Calculations on orthorhombic MgHf$_{2}$O$_{5}$ [#63] with MACE-MPA-0 (machine-learned potential) yield a shear modulus (Hill average) of 63.00 GPa, a Young's modulus (Hill average) of 163.3 GPa, a highest zone-centre vibration of the computed cell of 682.0 cm⁻¹, a Poisson's ratio (Hill average) of 0.296, a longitudinal speed of sound in a polycrystal of 5.549 km/s and a transverse speed of sound in a polycrystal of 2.988 km/s.

With revPBE0, we obtain for Cd3SeSTe [C222_1] a shear modulus (Hill average) of 16.29 GPa, a Young's modulus (Hill average) of 43.72 GPa, a highest zone-centre vibration of the computed cell of 257.2 cm⁻¹, an energy of mixing from Cd3Se2Te and Cd3S2Te in the I-4m2 structure of 0.769 meV/atom, a Poisson's ratio (Hill average) of 0.342 and a longitudinal speed of sound in a polycrystal of 3.592 km/s.

With PET-OMAD-S (machine-learned potential), we obtain for monoclinic ZnInGaZrN$_{4}$ [#6] a shear modulus (Hill average) of 51.35 GPa, a Young's modulus (Hill average) of 137.6 GPa, a Poisson's ratio (Hill average) of 0.340, a longitudinal speed of sound in a polycrystal of 5.875 km/s, a transverse speed of sound in a polycrystal of 2.895 km/s and an elastic Debye temperature of 406.9 K.

Calculations on trigonal CaZrP$_{2}$O$_{8}$ [#164] with DFT (LDA) yield a shear modulus (Hill average) of 48.47 GPa, a Young's modulus (Hill average) of 125.1 GPa, an elastic constant C11 of 203.4 GPa, an elastic constant C12 of 96.09 GPa and an elastic constant C13 of 48.32 GPa.

Calculations on monoclinic BaTiS$_{3}$ [#12] with PET-OMAD-S (machine-learned potential) yield a shear modulus (Hill average) of 11.44 GPa, a Young's modulus (Hill average) of 31.61 GPa, a Poisson's ratio (Hill average) of 0.382, a longitudinal speed of sound in a polycrystal of 3.753 km/s, a transverse speed of sound in a polycrystal of 1.640 km/s and an elastic Debye temperature of 196.9 K.

With DFT-r2SCAN, we obtain for orthorhombic CdGePAs [#24] a shear modulus (Hill average) of 34.79 GPa, a Young's modulus (Hill average) of 89.10 GPa, a Poisson's ratio (Hill average) of 0.281, a longitudinal speed of sound in a polycrystal of 4.744 km/s and a transverse speed of sound in a polycrystal of 2.620 km/s.

With PET-MAD-S 1.6 (machine-learned potential), we obtain for Ti2VB2 [P4/mbm] a shear modulus (Hill average) of 112.8 GPa, a Young's modulus (Hill average) of 278.3 GPa, an elastic constant C11 of 319.9 GPa, an elastic constant C12 of 103.4 GPa, an elastic constant C13 of 109.0 GPa and an elastic constant C33 of 284.3 GPa.

Calculations on rhombohedral Ta$_{2}$PtTi$_{3}$ [#166] with PET-OMat-S (machine-learned potential) yield a shear modulus (Hill average) of 69.56 GPa, a Young's modulus (Hill average) of 181.3 GPa, an elastic constant C11 of 221.1 GPa, an elastic constant C12 of 69.88 GPa, an elastic constant C13 of 147.8 GPa and an elastic constant C33 of 276.6 GPa.